Compound	Space group	Method	Result
BaCrF6Na	No. 149	r²SCAN+U	absolute value of the nuclear quadrupole coupling constant of barium 30.7 MHz; highest-frequency Ba NQR line 15.3 MHz; Vzz(Cr) 0.037 ×10²¹ V/m²; EFG asymmetry parameter η at the Cr site 0.00; absolute value of the nuclear quadrupole coupling constant of chromium 0.135 MHz; highest-frequency Cr NQR line 0.068 MHz
BiLaPd2	No. 59	r²SCAN	absolute value of the nuclear quadrupole coupling constant of palladium 215 MHz; highest-frequency Pd NQR line 63.8 MHz; Vzz(Bi) 10.8 ×10²¹ V/m²; EFG asymmetry parameter η at the Bi site 0.51; absolute value of the nuclear quadrupole coupling constant of bismuth 111 MHz; highest-frequency Bi NQR line 18.1 MHz
Cl13CsSb4	No. 82	r²SCAN+rVV10	absolute value of the nuclear quadrupole coupling constant of antimony 321 MHz; highest-frequency Sb NQR line 95.4 MHz
RbCaCdF6	Imma	r²SCAN	absolute value of the nuclear quadrupole coupling constant of calcium 4.50 MHz; highest-frequency Ca NQR line 0.964 MHz; Vzz(Cd) -7.13 ×10²¹ V/m²; EFG asymmetry parameter η at the Cd site 0.50
Nb2Pt6Ru	No. 12	r²SCAN	absolute value of the nuclear quadrupole coupling constant of ruthenium 59.1 MHz; highest-frequency Ru NQR line 17.4 MHz
AsCr2HK2O10	No. 154	r²SCAN	absolute value of the nuclear quadrupole coupling constant of hydrogen 0.042 MHz; highest-frequency H NQR line 0.035 MHz; Vzz(As) -8.23 ×10²¹ V/m²; EFG asymmetry parameter η at the As site 0.39; absolute value of the nuclear quadrupole coupling constant of arsenic 61.9 MHz; highest-frequency As NQR line 31.7 MHz
GaNbV	No. 74	r²SCAN	absolute value of the nuclear quadrupole coupling constant of vanadium 2.24 MHz; highest-frequency V NQR line 0.477 MHz; Vzz(Ga) 9.22 ×10²¹ V/m²; EFG asymmetry parameter η at the Ga site 0.78; absolute value of the nuclear quadrupole coupling constant of gallium 38.1 MHz; highest-frequency Ga NQR line 20.9 MHz
Bi2LaNa3S6	No. 12	r²SCAN	absolute value of the nuclear quadrupole coupling constant of bismuth 3.36 MHz; highest-frequency Bi NQR line 0.549 MHz
MgNi6Ge6	P6/mmm	r²SCAN	absolute value of the nuclear quadrupole coupling constant of nickel 10.9 MHz; highest-frequency Ni NQR line 5.75 MHz
B2O6SrTe	No. 148	r²SCAN	absolute value of the nuclear quadrupole coupling constant of boron 2.57 MHz; highest-frequency B NQR line 1.29 MHz; Vzz(Te) 2.34 ×10²¹ V/m²; EFG asymmetry parameter η at the Te site 0.00; Vzz(O) 7.11 ×10²¹ V/m²; EFG asymmetry parameter η at the O site 1
Mg3Ni2RhIn3	P-62m	r²SCAN	absolute value of the nuclear quadrupole coupling constant of indium 112 MHz; highest-frequency In NQR line 18.6 MHz
AgCu2In3La3	No. 189	r²SCAN	absolute value of the nuclear quadrupole coupling constant of copper 30.3 MHz; highest-frequency Cu NQR line 15.2 MHz; Vzz(Ag) -2.94 ×10²¹ V/m²; EFG asymmetry parameter η at the Ag site 0.00; Vzz(In) 7.00 ×10²¹ V/m²; EFG asymmetry parameter η at the In site 0.15